Within r²SCAN, Cu2Si in C2/m is found to have an imaginary part of the interband dielectric function at 3 eV of 16 and an imaginary part of the interband dielectric function at 5 eV of 8.0.
Within r²SCAN, Sn2GaZr6 in P-62m is found to have an imaginary part of the interband dielectric function at 3 eV of 17 and an imaginary part of the interband dielectric function at 5 eV of 7.1.
Within r²SCAN, Pd4Au2Zn3 in C2/m is found to have an imaginary part of the interband dielectric function at 0.5 eV of 58, an imaginary part of the interband dielectric function at 0.75 eV of 29, an imaginary part of the interband dielectric function at 1 eV of 20, an imaginary part of the interband dielectric function at 1.25 eV of 15, an imaginary part of the interband dielectric function at 1.5 eV of 14 and an imaginary part of the interband dielectric function at 2 eV of 12.
HfRhSr2O6 in Fm-3m was studied in r²SCAN, where its imaginary part of the interband dielectric function at 3 eV equals 0.80 and its imaginary part of the interband dielectric function at 5 eV equals 4.0.
Within r²SCAN+U, TaNiBa2O6 in Fm-3m is found to have an imaginary part of the interband dielectric function at 0.5 eV of 18, an imaginary part of the interband dielectric function at 0.75 eV of 9.2, an imaginary part of the interband dielectric function at 1 eV of 4.4, an imaginary part of the interband dielectric function at 1.25 eV of 3.1, an imaginary part of the interband dielectric function at 1.5 eV of 1.9 and an imaginary part of the interband dielectric function at 2 eV of 0.26.
Within r²SCAN, Ti3AlN4 in Pm-3m is found to have an imaginary part of the interband dielectric function at 3 eV of 2.9 and an imaginary part of the interband dielectric function at 5 eV of 7.3.
Within r²SCAN, Th2PbC in R-3m is found to have an imaginary part of the interband dielectric function at 3 eV of 14 and an imaginary part of the interband dielectric function at 5 eV of 6.9.
Pd9TiMg2 in P4/mmm was studied in r²SCAN, where its imaginary part of the interband dielectric function at 3 eV equals 16 and its imaginary part of the interband dielectric function at 5 eV equals 5.0.
Within r²SCAN, Co3Sc2Si4 in Cmce is found to have an imaginary part of the interband dielectric function at 3 eV of 12 and an imaginary part of the interband dielectric function at 5 eV of 11.
Within r²SCAN, Al3AuPdNiZr3 in P-6 is found to have an imaginary part of the interband dielectric function at 0.5 eV of 58, an imaginary part of the interband dielectric function at 0.75 eV of 49, an imaginary part of the interband dielectric function at 1 eV of 45, an imaginary part of the interband dielectric function at 1.25 eV of 40, an imaginary part of the interband dielectric function at 1.5 eV of 25 and an imaginary part of the interband dielectric function at 2 eV of 21.
Within r²SCAN, AuPdSrSi2 in I-4m2 is found to have an imaginary part of the interband dielectric function at 0.5 eV of 43, an imaginary part of the interband dielectric function at 0.75 eV of 27, an imaginary part of the interband dielectric function at 1 eV of 18, an imaginary part of the interband dielectric function at 1.25 eV of 15, an imaginary part of the interband dielectric function at 1.5 eV of 13 and an imaginary part of the interband dielectric function at 2 eV of 10.
Within r²SCAN, Y3Pd12Ag in P4/mmm is found to have an imaginary part of the interband dielectric function at 0.5 eV of 42, an imaginary part of the interband dielectric function at 0.75 eV of 27, an imaginary part of the interband dielectric function at 1 eV of 22, an imaginary part of the interband dielectric function at 1.25 eV of 16, an imaginary part of the interband dielectric function at 1.5 eV of 17 and an imaginary part of the interband dielectric function at 2 eV of 15.
Zn23Dy6 in Fm-3m was studied in r²SCAN, where its imaginary part of the interband dielectric function at 0.5 eV equals 53, its imaginary part of the interband dielectric function at 0.75 eV equals 46, its imaginary part of the interband dielectric function at 1 eV equals 43, its imaginary part of the interband dielectric function at 1.25 eV equals 43, its imaginary part of the interband dielectric function at 1.5 eV equals 39 and its imaginary part of the interband dielectric function at 2 eV equals 25.
Within r²SCAN, IrY3 in Pnma is found to have an imaginary part of the interband dielectric function at 3 eV of 13 and an imaginary part of the interband dielectric function at 5 eV of 6.3.
Zn2CuPtMg2Sc2 in P-4m2 was studied in r²SCAN, where its imaginary part of the interband dielectric function at 3 eV equals 9.2 and its imaginary part of the interband dielectric function at 5 eV equals 8.1.
Within r²SCAN, CrFeN2 in I-42d is found to have an imaginary part of the interband dielectric function at 3 eV of 10 and an imaginary part of the interband dielectric function at 5 eV of 7.7.